First-principles data

HSE predicts that GeB2O5 [No. 4] has a net magnetization of 0.00 μB per atom.

r²SCAN predicts that LiMgAsS4 [No. 82] has a net magnetization of 0.00 μB per atom.

r²SCAN gives InCl [No. 63] a net magnetization of 0.00 μB per atom.

r²SCAN predicts that TaBeB [No. 119] has a net magnetization of 0.00 μB per atom.

r2SCAN+rVV10 predicts that Bi2Ge3Te6 [No. 166] has a net magnetization of 0.00 μB per atom.

r²SCAN gives Ga2SiO5 [No. 2] a net magnetization of 0.00 μB per atom.

r2SCAN0 gives K2Hf3O6(O2) [No. 59] a net magnetization of 0.00 μB per atom.

r2SCAN+rVV10 gives vacancy-ordered double perovskite Cs2TeBr6 [Fm-3m] a net magnetization of 0.00 μB per atom.